First-principles data

[MACE-MPA-0 (machine-learned potential)] monoclinic Pb2GeSi5 (#8): lowest optical-branch frequency at the BZ center (negative for an imaginary mode) = 43.33 cm^-1
[MACE-MPA-0 (machine-learned potential)] monoclinic Sc2MgCdIn2O8 (#6): lowest optical-branch frequency at the BZ center (negative for an imaginary mode) = 61.88 cm^-1
[MACE-MPA-0 (machine-learned potential)] rhombohedral Ni4P3S5 (#146): lowest optical-branch frequency at the BZ center (negative for an imaginary mode) = 130.7 cm^-1
[r2SCAN] BAlAs2 (P-3m1): lowest optical-branch frequency at the BZ center (negative for an imaginary mode) = -260.9 cm^-1
[MACE-MPA-0 (machine-learned potential)] trigonal In2AlAs2Sb (#156), -2.4% equibiaxial strain in (0001), other strain components zero: lowest optical-branch frequency at the BZ center (negative for an imaginary mode) = 28.18 cm^-1
[PET-MAD-S 1.6 (machine-learned potential)] LaC6 (Pm-3m): lowest optical-branch frequency at the BZ center (negative for an imaginary mode) = -521.4 cm^-1
[MACE-MPA-0 (machine-learned potential)] monoclinic InGaAlN3 (#8): lowest optical-branch frequency at the BZ center (negative for an imaginary mode) = 128.6 cm^-1
[PBEsol] tetragonal Y2ScInN4 (#139), biaxial ε∥ = +2%, (110) plane: lowest optical-branch frequency at the BZ center (negative for an imaginary mode) = 76.45 cm^-1
[PBEsol] BaTiO3 (Amm2), +0.75% uniaxial strain along [001]: lowest optical-branch frequency at the BZ center (negative for an imaginary mode) = 38.05 cm^-1, ⟨ε∞⟩ = 5.933, directionally averaged long-wavelength refractive index = 2.436; vs lab value: unstrained BaTiO3 (P4mm): electronic permittivity = 5.4; unstrained BaTiO3 (orthorhombic, Amm2): refractive index = 2.395 (at 589 nm, least principal value)
[PET-OMat-S (machine-learned potential)] omega-phase Hf: lowest optical-branch frequency at the BZ center (negative for an imaginary mode) = 49.24 cm^-1
[PBE+D3(BJ)] trigonal W2Mo2S3Se5 (#156), 4 GPa: lowest optical-branch frequency at the BZ center (negative for an imaginary mode) = 26.11 cm^-1, ⟨ε∞⟩ = 14.26
[PBEsol] rhombohedral CuGaSTe (#160), uniaxial strain ε = +1% along [0001]: lowest optical-branch frequency at the BZ center (negative for an imaginary mode) = 48.76 cm^-1
[LDA] tetragonal Pb2CGe (#115): lowest optical-branch frequency at the BZ center (negative for an imaginary mode) = 40.80 cm^-1
[PBEsol] tetragonal Ba2TiNbO6 (#123): lowest optical-branch frequency at the BZ center (negative for an imaginary mode) = 105.0 cm^-1
[PBEsol] In2GaSbAs2 (Imm2): lowest optical-branch frequency at the BZ center (negative for an imaginary mode) = 48.31 cm^-1
[PET-OMat-S (machine-learned potential)] cubic Zr3Ag (#221): lowest optical-branch frequency at the BZ center (negative for an imaginary mode) = 104.7 cm^-1